r²SCAN (Freysoldt) gives C-doped Al45In3N48 under +2% strain a depth of the (+/−) charge transition level of 1.21 eV and a correlation energy U of the defect center of 1.63 eV.